First-principles data

Q: What does DFT-r2SCAN give for orthorhombic OsB2?
A: The rms displacement along one axis at 0 K (Os) is 0.025 Å and the rms displacement along one axis at 0 K (B) is 0.052 Å.

Q: What does DFT-r2SCAN give for KLaO2 (R-3m)?
A: The rms displacement along one axis at 0 K (K) is 0.061 Å, the rms displacement along one axis at 0 K (La) is 0.034 Å and the rms displacement along one axis at 0 K (O) is 0.063 Å.

Q: What does DFT-r2SCAN give for ordered Mg0.5Cd0.5S (R3m, No. 160)?
A: The rms displacement along one axis at 0 K (Mg) is 0.060 Å, the rms displacement along one axis at 0 K (Cd) is 0.046 Å and the rms displacement along one axis at 0 K (S) is 0.054 Å.

Task: estimate the r²SCAN+rVV10 result for CsMnP (P4/nmm).
Answer: rms displacement along one axis at 0 K (Cs) 0.045 Å, rms displacement along one axis at 0 K (Mn) 0.046 Å and rms displacement along one axis at 0 K (P) 0.052 Å

Task: estimate the DFT-r2SCAN result for Dy2OS2 (P2_1/c, No. 14).
Answer: rms displacement along one axis at 0 K (Dy) 0.032 Å, rms displacement along one axis at 0 K (O) 0.053 Å and rms displacement along one axis at 0 K (S) 0.050 Å

Task: estimate the DFT-r2SCAN result for ordered ZnSe0.875S0.125 (F-43m, No. 216).
Answer: rms displacement along one axis at 0 K (Zn) 0.048 Å, rms displacement along one axis at 0 K (Se) 0.042 Å and rms displacement along one axis at 0 K (S) 0.050 Å

Task: estimate the r²SCAN+U result for Ni2PdO4 (Cmmm, No. 65).
Answer: rms displacement along one axis at 0 K (Ni) 0.039 Å, rms displacement along one axis at 0 K (Pd) 0.028 Å and rms displacement along one axis at 0 K (O) 0.052 Å

Task: estimate the DFT-r2SCAN result for NdMnSbO (P4/nmm, No. 129).
Answer: rms displacement along one axis at 0 K (Nd) 0.034 Å, rms displacement along one axis at 0 K (Mn) 0.048 Å, rms displacement along one axis at 0 K (Sb) 0.039 Å and rms displacement along one axis at 0 K (O) 0.056 Å

Q: What does DFT-r2SCAN give for Sc2GeSe (R-3m, No. 166)?
A: The rms displacement along one axis at 0 K (Sc) is 0.046 Å, the rms displacement along one axis at 0 K (Ge) is 0.039 Å and the rms displacement along one axis at 0 K (Se) is 0.040 Å.

Q: What does r²SCAN+U give for zinc-blende CoO?
A: The rms displacement along one axis at 0 K (Co) is 0.044 Å and the rms displacement along one axis at 0 K (O) is 0.055 Å.

Q: What does DFT-r2SCAN give for beta-Sn?
A: The rms displacement along one axis at 0 K (Sn) is 0.046 Å.

Task: estimate the r²SCAN+U result for beta-U3O8.
Answer: rms displacement along one axis at 0 K (U) 0.025 Å and rms displacement along one axis at 0 K (O) 0.065 Å